Simulation summary

crystal; space group; system; theory; remark; result
BaSr3RhAu; Pmm2; -; PBEsol; -; E_form -0.31 eV per atom
Y3Sc3RhPbSi; P-6, No. 174; -; PBEsol; -; calculated band gap 0.00 eV
BiGaO2S; P4mm, No. 99; As substituting for S (As_{S}), on 1 of 6 sublattice sites; HSE06; -; "calculated widest gap in the density of states around E_F 0.804 eV; calculated gap between the highest occupied and lowest unoccupied levels 0.645 eV; net μ_spin per cell 1 Bohr magnetons; maximum site-projected spin moment 0.333 Bohr magnetons"
HfPt2Ag; P4/mmm, No. 123; neutral interstitial C (C_{i}), 32 atoms per supercell, pure elements as reference; MACE-MPA-0 (machine-learned potential); -; formation energy 2.27 eV
Mn5Ir; P-62m, No. 189; (10-10) face, thickness t = 7.6 Å; HISS; -; DOS within ~0.2 eV of E_F 0.532 states/eV per atom
TaWSSe3; P3m1, No. 156; neutral vacant W site (Va_{W}) (next to 6 Se), 36 atoms per supercell, pure elements as reference; r2SCAN; doubtful: it includes the strain energy of another functional's geometry; formation energy 5.09 eV
CaTi2Ir2; I4/mmm, No. 139; (100) face, thickness t = 6.3 Å; BLYP; -; DOS within ~0.2 eV of E_F 1.095 states/eV per atom
Zr2InGa2; P4/mbm, No. 127; Si substituting for Ga (Si_{Ga}), 12.5% Si doping; r2SCAN; -; "a 6.954 Å; unit cell dimension c 3.979 Å; mean shortest interatomic distance from the doping site 2.402 Å; relative change in volume per atom -0.570 %"
HfLiAu3Hg; Cm, No. 8; -; r2SCAN; -; bulk modulus 85 GPa
Sc5SiTe4; I4/m, No. 87; (100) face, thickness t = 18.2 Å; HSE06; -; calculated band gap 0.00 eV
Zr4AuIn3; P4/mmm, No. 123; (110) face, thickness t = 11.0 Å; PBEsol; -; DOS within ~0.2 eV of E_F 0.930 states/eV per atom
MgCd2Te3; P3m1, No. 156; neutral interstitial Li (Li_{i}), 36-atom supercell; PBEsol; -; "calculated widest gap in the density of states around E_F 0.760 eV; calculated gap between the highest occupied and lowest unoccupied levels 0.000 eV"